{"formula": "O vacancy with added H and F near the interface of orthorhombic Hf0.5Zr0.5O2(100) on amorphous SiO2", "case": "located 0.7 Å inside the orthorhombic Hf0.5Zr0.5O2 layer from interface 1", "xc": "hybrid DFT (HSE06)", "remark": "one site in one model; a metastable level; its depth differs with its charge; this method missed its lab check", "transition level above valence band of orthorhombic Hf0.5Zr0.5O2 (+1/0) [eV]": 3.16, "transition level above valence band of orthorhombic Hf0.5Zr0.5O2 (0/-1) [eV]": 5.25}
{"formula": "bixbyite Y2O3", "case": "silicon atom occupying an yttrium lattice site adjacent to a fluorine atom occupying an oxygen lattice site (SiY–FO), charge -2, on the Y site with 6 O at 2.25 to 2.33 Å, atom: Y with 1 F at 2.19 Å and 5 O at 2.19 to 2.41 Å, 2.2 Å from the defect", "xc": "DFT (r2SCAN)", "Bader charge of Y (ground state) [e]": 2.21, "change in the Bader charge of Y (from the perfect crystal) [e]": 0.00}
{"formula": "interstitial N in the subsurface of Si-terminated NbSi2(10-12)", "case": "4.9 N/nm² adlayer (5 per cell), weakest-bound atom placed in its most stable position 2.15 to 4.3 Å beneath the surface, all others adsorbed", "xc": "rev-vdW-DF2", "height of N above the clean surface's top atoms [Å]": -2.64, "distance from N to the nearest Si [Å]": 1.73, "distance from N to the nearest Nb [Å]": 2.06, "distance from N to the nearest other N of the layer [Å]": 3.11, "Bader charge of N [e]": -2.08}
{"formula": "interstitial O at the asymmetric 52.2° grain boundary (3 -4 0)/(2 -11 10) (Σ75) in fcc Ir", "case": "site ranked 120 of 132 from the most stable by a learned potential, 0.9 solute atoms per nm²", "xc": "DFT (PBEsol)", "remark": "not checked against measurements", "segregation energy from its most stable site in bulk Ir (negative if bound) [eV]": 0.34}
{"formula": "hydroxylated monoclinic-phase HfO2 (001), bridging OH site density 7.6 per nm²", "case": "reaction O-H* + AlCl3 → O-AlCl2* + HCl (first ligand exchange), periodic surface cell, 1.06 nm²", "xc": "r²SCAN+rVV10", "remark": "not checked against measurements", "adsorption energy before reaction (negative if bound) [eV]": -2.92, "reaction energy (from the separated reactants to the separated products) [eV]": -1.96, "reaction energy (from the separated reactants to the separated products, at the best site found) [eV]": -2.45, "reaction energy (from the separated reactants to the adsorbed products, before desorption) [eV]": -2.50, "desorption energy of the gaseous product [eV]": 0.55}
{"formula": "clean NiO(100) surface", "case": "etch step CH2F2(g) → CH2F (on 1 Ni and 1 O) + F (on 1 Ni) (CH2F2 breaking its C-F bond), 1.38 nm^2 surface supercell", "xc": "r²SCAN+rVV10", "remark": "not checked against measurements; no Hubbard U", "adsorption energy before reaction (negative if bound) [eV]": -0.51, "reaction energy (from the separated reactants to the product) [eV]": -0.40}
{"formula": "single Cl atom adsorbed on free-standing monolayer 2H-MoS2 under −2% biaxial strain", "xc": "rev-vdW-DF2", "remark": "not checked against measurements", "binding energy of the free neutral atom to the sheet (positive if bound) [eV]": 0.97}
{"formula": "NH2/NH-terminated β-Si3N4(10-10) (4.5 NH2/nm², 4.5 NH/nm²)", "case": "etch step (*N)2SiF2 + HCl(g) → (*N)SiClF2 + *NH (HCl breaking the Si-N back bond; once the site has reacted with 1 HF), supercell cross-section 1.32 nm²", "xc": "r²SCAN+rVV10", "zero-point correction to the reaction energy (from the separated reactants to the product) [eV]": 0.14}